Simulation summary

* MgBiAsO4 in Cm: PBEsol+D3 (remark: doubtful: it includes the strain energy of another functional's geometry) energy of mixing ΔE<sub>mix</sub> (reference states: MgBi<sub>2</sub>O<sub>4</sub> and MgAs<sub>2</sub>O<sub>4</sub>, both in space group C2/m) 6.017 meV/atom